Computed values

Q: What does hybrid DFT (HSE06) give for InCu$_{2}$Sc [Fm$\bar{3}$m] (lattice parameters set to GdCu$_{2}$In values)?
A: The density of states within about 0.2 eV of the Fermi level is 0.322 states/eV per atom and the mean Fermi velocity is 7.255 10⁵ m/s.

Task: estimate the TASK result for AlGa$_{3}$As$_{3}$N [R3m].
Answer: density of states within about 0.2 eV of the Fermi level 0.043 states/eV per atom

Task: estimate the DFT (r2SCAN) result for Au$_{5}$Ti [Cmmm] (at a pressure of 15 GPa).
Answer: density of states within about 0.2 eV of the Fermi level 0.521 states/eV per atom, spin polarisation near the Fermi level 24.80 % and largest spin moment on one atom 0.725 μB

Task: estimate the mBEEF result for A15 Nb$_{3}$Si ((001) in-plane biaxial strain of +2%).
Answer: density of states within about 0.2 eV of the Fermi level 1.243 states/eV per atom, energy relative to the unstrained cell 12.72 meV/atom and mean in-plane stress, positive in tension 6.440 GPa